Crystal; Symmetry; Case; Method; Result
Al2AsSb; Pmn21, #31; -; DFT-r2SCAN; reciprocal of the direction-averaged inverse hole effective mass 0.262 m_e
CoPSe; P213, #198; -; DFT (LDA); cell volume per atom 13.7 Å^3/atom
PtSn2Se3S3; P1, #1; -; r2SCAN+rVV10; "mass density 5.968 g cm⁻³; ⟨dNN⟩ 2.472 Å; lattice parameter a 6.019 Å; lattice parameter b 6.386 Å; unit-cell edge length c 6.396 Å; mean Se–neighbor distance (3 nearest neighbors) 2.634 Å"
WYN3; R3c, #161; -2% uniaxial deformation along [11-20]; DD-PBE0+SOC; calculated direct gap Eg,dir 2.024 eV